First-principles data

A C atom (bonded to 3 H and C; one of 3 alike) of intact adsorbed GaEt3 on amorphous HfO₂ surface with OH at an areal density of 6.7 nm⁻² (surface coverage 0.84 nm⁻²) was studied in r2SCAN+rVV10 (remark: one small patch, and a learned potential made the glass), where its shortest bond length C-H equals 1.09 Å, its longest bond length C-H equals 1.10 Å, its bond length C-C equals 1.53 Å and its height above the adsorbate-free surface's top heavy atom equals 1.0 Å.

An O atom (bonded to 2 In, 1 Ga and 1 Zn at 1.85 to 2.21 Å) in amorphous InGaZnO_x (In/Ga/Zn molar ratio 4/2/3) (defect-free, melt-quenched sample 5) was studied in HSE06 on r2SCAN geometries (remark: such values missed their lab check; a learned potential made the glass), where its quadrupole coupling C_Q of ¹⁷O equals 2.58 MHz.

a parallel bilayer of HfSe2 on GaSe midway between AbbA BcA and AbbA CaB stacking (site order bottom to top, uppercase = anion, coherently strained layers) was studied in HSE06-D3(BJ) on r2SCAN+rVV10 geometries (remark: not checked against measurements; sensitive to the layer spacing, which this method didn't relax), where its energy relative to AbbA BcA stacking equals 29.22 meV per unit cell.

As-site Ge in alpha-arsenic telluride (4i Wyckoff site, 6 Te neighbours, mean distance 2.87 Å) was studied in HSE06 hybrid DFT (remark: spin-orbit coupling matters here, and is left out; may be too deep; a charge may not be stable; a less sure level; this method missed its lab check), where its transition level above valence band (+1/0) equals 0.18 eV and its transition level below conduction band (+1/0) equals 0.59 eV.

the scission of a free CF₂ICF₂I molecule yielding two separate CF₂I fragments (parent molecule: tetrafluoro-1,2-diiodoethane) was studied in PBE0-D3(BJ)//ωB97X-D3(BJ) (remark: not checked against measurements), where its bond dissociation energy at 0 K equals 3.40 eV.

Pb-site W in tetragonal lead titanate (No. 99) was studied in DD-RSH-CAM (remark: spin-orbit coupling matters here, and is left out; less sure for a partly filled d or f shell), where its transition level above valence band (+4/+3) equals 1.26 eV, its transition level below conduction band (+4/+3) equals 2.62 eV, its transition level above valence band (+3/+2) equals 1.93 eV and its transition level below conduction band (+3/+2) equals 1.95 eV.

a perovskite superlattice with SrTiO₃ and BaZrO₃ layered parallel to the (110) plane (2/2 stacking of cation planes, fully relaxed cell, P2 symmetry, pseudocubic setting a ≤ b) was studied in r2SCAN+rVV10 (remark: not checked against measurements; its symmetry isn't settled; omits the quantum motion that keeps real SrTiO3 non-polar), where its mean polar displacement of Ti along a equals 0.000 Å, its mean polar displacement of Ti along b equals 0.000 Å and its mean polar displacement of Ti along c equals 0.192 Å.

an isolated slab with 5 metal-atom layers built from bulk ferroelectric Pca21 ZrO₂ in the (111) orientation (c-axis polarization, per 46 Å² cell: 1 extra Cl⁻ on the positive side, 1 extra H⁺ on the negative side) was studied in PBEsol on r2SCAN+rVV10 geometries (remark: not checked against measurements), where its surface energy (mean of both faces, relative to the crystal and free HCl at 0 K) equals 0.9 J/m2, its energy relative to the bulk monoclinic (P21/c) phase and free HCl at 0 K equals 300.8 meV per cation, its energy of the crystal that it was cut from relative to the bulk monoclinic (P21/c) phase equals 52.3 meV per cation and its energy change from the bare film (per pair of charges put on the faces, taking up HCl, negative if favorable) equals -2.406 eV.

a single gas-phase pair of neutral Si and Cr atoms (lowest-energy electronic solution found, vs. two non-interacting atoms) was studied in scalar-relativistic MP2 (remark: not checked against measurements), where its interaction energy (0.45 Å apart) equals 956.0 eV, its interaction energy (0.5 Å apart) equals 709.7 eV, its interaction energy (0.6 Å apart) equals 418.5 eV, its interaction energy (0.8 Å apart) equals 169.4 eV, its interaction energy (0.9 Å apart) equals 102.6 eV and its interaction energy (1 Å apart) equals 62.65 eV.

Within r2SCAN+rVV10, a freestanding (100) film of orthorhombic TiO₂ (brookite, space group Pbca) with a thickness of 6 cation layers (hkl for a 9.2 × 5.4 × 5.1 Å cell, ε_biax = -2%, bare) (remark: not checked against measurements; these methods wrongly put other TiO2 phases below rutile) is found to have an energy relative to the bulk rutile (P42/mnm) phase without strain of 434.5 meV per cation and an energy of the equally strained crystal that it was cut from relative to the bulk rutile (P42/mnm) phase without strain of 7 meV per cation.

single Ag atom on suspended graphene with one C vacancy and N substituted at all 3 rim sites (in its adsorbed configuration) was studied in r2SCAN+rVV10 (remark: this method missed its lab check), where its distance from the sheet's mid-plane equals 1.80 Å.

Al(CH₃)₂Cl(ads) → Al(CH₃)₂(ads) + Cl(ads) on the W(110) surface was studied in rev-vdW-DF2 (remark: this method missed its lab check; it probably has a faster way to split), where its activation barrier from the adsorbed reactant equals 0.02 eV and its energy of the transition state relative to the gas-phase reactant equals -2.06 eV.